Crystal & System & Method & Remark & Energy of the transition state relative to the gas-phase reactant [eV] & Energy of the transition state less that on the clean surface, both relative to the gas [eV] \\
\hline
the reaction Ru(CO)5* → Ru(CO)4* + CO* on Ru(0001) precovered with 7.5 CO per nm² & 1.59 nm² cell & RPBE//rev-vdW-DF2 & the saddle has no imaginary mode on a rigid slab & 0.16 & 2.39 \\